According to r²SCAN with HSE06 band edges, AgAsTeO6 (P-31c) has a Fermi-level limit for hole doping measured upward from the top of the valence band of 0.44 eV and an n-type doping limit (E_CBM − EF) of 0.41 eV.